Computed values

At the r²SCAN level, PtHfGe [Pnma] shows a volume of 16.8 Å³/atom.
At the SG4 level, Nb2GeAs3 [P-4m2] shows a density of states within about 0.2 eV of the Fermi level of 0.280 states/eV per atom.